Calculated properties

When valence-band holes in ordered In0.5Ga0.5O (space group R-3m, no. 166) is calculated with r2SCAN+SOC (remark: The undoped crystal's own electrons and holes change the coefficient by 10 μV/K or more up to 10¹⁹ per cm³ at 300 K, up to 10²⁰ at 600 K and up to 10²⁰ at 900 K, and the second set's often at heavier doping and lower temperature too. Those values hang on the overlap, and on giving electrons and holes the same relaxation time. r2SCAN can close a real gap. HSE06 gives these bands a gap of 0.05 eV), the Seebeck coefficient (1e+18 cm⁻³ doping, 600 K) is 45 μV/K, the Seebeck coefficient (1e+19 cm⁻³ doping, 600 K) is 49 μV/K and the Seebeck coefficient (1e+20 cm⁻³ doping, 600 K) is 54 μV/K.
When electrons in Sr2AuN (space group Cmcm) is calculated with HSE06+SOC, the Seebeck coefficient (1e+18 cm⁻³ doping, 600 K) is -30 μV/K, the Seebeck coefficient (1e+19 cm⁻³ doping, 600 K) is -43 μV/K, the Seebeck coefficient (1e+20 cm⁻³ doping, 600 K) is -115 μV/K and the Seebeck coefficient (1e+21 cm⁻³ doping, 600 K) is -25 μV/K.